Nb3Al4 (space group Immm); rMS-RPBEl; formation energy -0.2 eV atom⁻¹
HgMgSeTe (space group R3m); DFT-LDA; formation energy -0.6 eV atom⁻¹
F1 O3 Sc1 Sr2 (space group P4/nmm); LAK (remark: doubtful: it includes the strain energy of another functional's geometry); formation energy -3.6 eV atom⁻¹
Sc4Tl4Te7Se (space group R3m); PET-OMAD-S (machine-learned potential); formation energy -0.9 eV atom⁻¹
HgGeTe (space group Pmn21); r2SCAN meta-GGA; formation energy 0.0 eV atom⁻¹
LiSnNO (space group Pmmn); DFT (PBEsol); formation energy -1.0 eV atom⁻¹
Hg3 Pb3 S2 Se4 (space group Cm); SevenNet-l3i5 (machine-learned potential); formation energy -0.3 eV atom⁻¹
barium hafnium niobium selenide (Ba$_{2}$HfNbSe$_{6}$) (space group P4/mmm); vdW-DF (remark: doubtful: it includes the strain energy of another functional's geometry); formation energy -1.5 eV atom⁻¹
cadmium tin sulfide (CdSn$_{2}$S$_{3}$) (space group I4/mmm); r2SCAN meta-GGA; formation energy -0.5 eV atom⁻¹
VCu3 (space group Fm-3m); PET-OMat-S (machine-learned potential); formation energy 0.2 eV atom⁻¹
magnesium copper zinc oxide (Mg$_{2}$Cu$_{3}$ZnO$_{6}$) (space group Pm); rev-vdW-DF2; formation energy -1.6 eV atom⁻¹
Eu-Hg compound EuHg$_{2}$ (space group P6/mmm); N12 (remark: doubtful: it includes the strain energy of another functional's geometry); formation energy -0.4 eV atom⁻¹
cadmium zinc selenide (Cd$_{2}$Zn$_{3}$Se$_{5}$) (space group I-4m2); r2SCAN meta-GGA; formation energy -0.8 eV atom⁻¹
Ca2 O1 Se1 (space group P4/nmm); TPSS (remark: doubtful: it includes the strain energy of another functional's geometry); formation energy -2.5 eV atom⁻¹
Sc-Fe-Co compound Sc$_{2}$FeCo (space group P4/mmm); rMS-RPBEl (remark: doubtful: it includes the strain energy of another functional's geometry); formation energy -0.1 eV atom⁻¹
Cs2KHfOF5 (space group I4mm); DFT (PBEsol); formation energy -3.2 eV atom⁻¹
cadmium zinc oxide (CdZn$_{7}$O$_{8}$) (space group P3m1); HSE06 hybrid DFT; formation energy -1.5 eV atom⁻¹
C$_{18}$H$_{4}$Br$_{4}$N$_{4}$S$_{4}$ (space group P-1); r2SCAN+D3(BJ); formation energy 0.1 eV atom⁻¹
As1 In4 Sb3 (space group Pc); r2SCAN meta-GGA; formation energy -0.3 eV atom⁻¹
molybdenum phosphide (MoP$_{2}$) (space group Cmc2$_{1}$); DFT (PBEsol); formation energy -0.6 eV atom⁻¹
Cd3 Hg1 Se3 Te1 (space group R3m); r2SCAN meta-GGA; formation energy -0.6 eV atom⁻¹
cesium indium chromium bromide (Cs$_{2}$InCrBr$_{6}$) (space group Fm-3m); DFT (PBEsol) (remark: not the ground state); formation energy -1.3 eV atom⁻¹
antiperovskite Ni$_{3}$GaC; AM05; formation energy -0.1 eV atom⁻¹
lithium lanthanum niobium oxide (LiLa$_{2}$NbO$_{6}$) (space group P2$_{1}$/c); mBEEF (remark: doubtful: it includes the strain energy of another functional's geometry); formation energy -3.4 eV atom⁻¹